First-principles data

reaction Ru(C6H6)(chd)(g) → Ru(s) + chd(g) + C6H6(g), chd: 1,3-cyclohexadiene; CCSD(T) with measured sublimation enthalpies; reaction enthalpy at 298 K -0.60 eV
the reaction 2 AlH3(N(CH3)3)(g) + MoO2F2(g) → Mo(s) + 2 AlF(g) + 4/3 N(CH3)3(g) + 2 CO(g) + 6 H2(g) + 1/3 N2(g); ωB97M-V with measured sublimation enthalpies (remark: this method missed its lab check); reaction enthalpy at 298 K 2.22 eV